Simulation summary

[DFT-r2SCAN] NaPH2 [C2/c]: E(VB) − E(VB−1) = 1.18 eV
[DFT-r2SCAN] orthorhombic Sr7SnN6 [Pbcn]: E(VB) − E(VB−1) = 0.00 eV
[DFT-r2SCAN] hexagonal AcAgO2 [P63/mmc]: E(VB) − E(VB−1) = 0.03 eV
[DFT-r2SCAN] monoclinic Hf2Rh2BiSb [Pm]: E(VB) − E(VB−1) = 0.00 eV
[DFT-r2SCAN] monoclinic Na2SrOsO6 [P21/c]: E(VB) − E(VB−1) = 0.00 eV
[DFT-r2SCAN] monoclinic BaScO(AsO4) [C2/c]: E(VB) − E(VB−1) = 0.07 eV
[DFT-r2SCAN] rhombohedral Ba6W2ON6 [R-3]: E(VB) − E(VB−1) = 0.05 eV
[DFT-r2SCAN] SrSiN2 [Cmce]: E(VB) − E(VB−1) = 0.12 eV
[r2SCAN+rVV10] monoclinic Cs3AsTe3 [C2/m]: E(VB) − E(VB−1) = 0.20 eV
[DFT-r2SCAN] tetragonal K2ZrWN4 [I-4]: E(VB) − E(VB−1) = 0.00 eV
[r2SCAN+rVV10] orthorhombic YCuSnTeSe2 [Cmcm]: E(VB) − E(VB−1) = 0.35 eV
[r2SCAN+rVV10] rhombohedral VHTeSe [R3m]: E(VB) − E(VB−1) = 0.20 eV
[r2SCAN+rVV10] orthorhombic Sr3CdBr8 [C222]: E(VB) − E(VB−1) = 0.00 eV
[r2SCAN+rVV10] orthorhombic NaTl4Br5 [Immm]: E(VB) − E(VB−1) = 0.20 eV
[r2SCAN+rVV10] monoclinic Ba3NI3 [C2/m]: E(VB) − E(VB−1) = 0.00 eV
[DFT-r2SCAN] tetragonal BaCu4SeS2 [P4/mmm]: E(VB) − E(VB−1) = 0.00 eV